Simulation summary

[r2SCAN+rVV10] ferroelectric Pca2_1 Hf0.5Zr0.5O2(001) film sandwiched between Mo(110) electrodes under short-circuit conditions, 8 cation planes thick, ordered alloy, bcc Mo strained to fit the film, abrupt single-domain model, polarization counted from cubic fluorite, with 1/6 O removed for each outermost cation at its top interface, polarized toward the top interface, at the interface that the polarization points toward (remark: not checked against measurements; the film reconstructed here): number of contacts per unit area between film O and electrode Mo atoms = 8.8 per nm², shortest O(film)–Mo(electrode) distance = 2.13 angstrom, mean interfacial bond length between film O and electrode Mo = 2.18 angstrom, number of contacts per unit area between film Zr and electrode Mo atoms = 13.9 per nm², shortest Zr(film)–Mo(electrode) distance = 2.75 angstrom, mean interfacial bond length between film Zr and electrode Mo = 3.14 angstrom
[r2SCAN+rVV10] a shorted capacitor of tetragonal (P42/nmc) HfO2 (100) between Mo(110) electrodes, 8 cation planes thick, clamped to the polar phase's lattice, pseudocubic indices, fourfold axis in the plane along the polar phase's long axis, bcc Mo strained to fit the film, abrupt single-domain model, at the wider of its two interfaces (remark: not checked against measurements; the film reconstructed here): number of contacts per unit area between film O and electrode Mo atoms = 16.6 per nm², shortest O(film)–Mo(electrode) distance = 2.11 angstrom, mean interfacial bond length between film O and electrode Mo = 2.18 angstrom, number of contacts per unit area between film Hf and electrode Mo atoms = 29.3 per nm², shortest Hf(film)–Mo(electrode) distance = 2.89 angstrom, mean interfacial bond length between film Hf and electrode Mo = 3.35 angstrom